Simulation summary

r²SCAN with semicore states predicts that an In atom (bonded to 6 O at 2.08 to 2.31 Å) in amorphous InGaZnO₄ with a low mass density of 4.75 g cm⁻³ (pristine, quenched model 7) (remark: such values missed their lab check, which had only other elements; a learned potential made the glass) has a quadrupole coupling constant C_Q of ¹¹⁵In of 152 MHz. HSE06 on r²SCAN geometries gives an In atom (bonded to 5 O at 2.07 to 2.22 Å) in amorphous oxide with a metal composition of In:Ga:Zn = 1:1:2 (pristine, quenched model 3) (remark: such values missed their lab check, which had only other elements; a learned potential made the glass) a quadrupole coupling constant C_Q of ¹¹⁵In of -174 MHz. LAK on r²SCAN geometries gives an In atom (bonded to 6 O; 2.76 Å from the defect) at interstitial H (charge -1; as H on metal; nearest metals Zn at 1.7 Å, In at 1.8 Å, Zn at 2.5 Å, In at 2.8 Å and Zn at 3.3 Å) in amorphous In-Zn-O with In:Zn = 1:1 (remark: such values missed their lab check, which had only other elements; a learned potential made the glass; usually not the lowest form at this charge) a quadrupole coupling constant C_Q of ¹¹⁵In of 160 MHz. HSE06 on r²SCAN geometries predicts that an In atom (bonded to 5 O; 3.20 Å from the defect) at interstitial H (charge +1; as a hydroxyl; nearest metals Zn at 2.6 Å, In at 2.6 Å, In at 2.6 Å, Zn at 3.0 Å and Ga at 3.0 Å) in amorphous oxide with a metal composition of In:Ga:Zn = 2:1:1 (remark: such values missed their lab check, which had only other elements; a learned potential made the glass) has a quadrupole coupling constant C_Q of ¹¹⁵In of -332 MHz. HSE06 on r²SCAN geometries gives an In atom (bonded to 6 O; to 5 O without the defect; 3.98 Å from the defect) at interstitial H (charge -1; as H on metal; nearest metals In at 1.7 Å, In at 2.2 Å, Zn at 2.3 Å, Zn at 3.4 Å and In at 3.5 Å) in amorphous oxide with a metal composition of In:Ga:Zn = 10:1:1 (remark: such values missed their lab check, which had only other elements; a learned potential made the glass; usually not the lowest form at this charge; includes a lasting rearrangement of the glass) a quadrupole coupling constant C_Q of ¹¹⁵In of -330 MHz. r²SCAN with semicore states predicts that an In atom (bonded to 5 O at 2.11 to 2.22 Å) in amorphous oxide with a metal composition of In:Ga:Zn = 5:1:3 (pristine, quenched model 1) (remark: such values missed their lab check, which had only other elements; a learned potential made the glass) has a quadrupole coupling constant C_Q of ¹¹⁵In of 193 MHz. LAK on r²SCAN geometries predicts that an In atom (bonded to 5 O; 3.82 Å from the defect) at an O vacancy holding one H (charge +1; as H on metal; the missing O was bonded to 3 In; nearest metals In at 2.2 Å, In at 2.2 Å, In at 2.3 Å, In at 3.8 Å and In at 3.8 Å) in amorphous In2O3 (remark: such values missed their lab check, which had only other elements; a learned potential made the glass; the sign means little, as η is near 1) has a quadrupole coupling constant C_Q of ¹¹⁵In of -174 MHz. r2SCAN gives an In atom (neighbours O at 2.12, 2.13, 2.27 and 2.34 Å; H at 1.69 Å; nearest metal In at 3.23 Å; 1.69 Å from the defect) at interstitial H (charge -1; as H on metal; nearest metals In at 1.7 Å, Ga at 2.3 Å, In at 3.0 Å, Ga at 3.2 Å and Ga at 3.2 Å) in amorphous In-Ga oxide (In:Ga = 3:1) (remark: such values missed their lab check, which had only other elements; a learned potential made the glass; the structure isn't a minimum in HSE06; usually not the lowest form at this charge; includes a lasting rearrangement of the glass) a quadrupole coupling constant C_Q of ¹¹⁵In of -534 MHz and a ηQ of 0.36. LAK on r²SCAN geometries gives an In atom (bonded to 6 O; 2.99 Å from the defect) at interstitial H (charge -1; as H on metal; nearest metals Ga at 1.8 Å, In at 2.0 Å, In at 2.7 Å, In at 3.0 Å and Ga at 3.0 Å) in amorphous oxide with a metal composition of In:Ga:Zn = 2:2:1 (remark: such values missed their lab check, which had only other elements; a learned potential made the glass; usually not the lowest form at this charge) a quadrupole coupling constant C_Q of ¹¹⁵In of -283 MHz.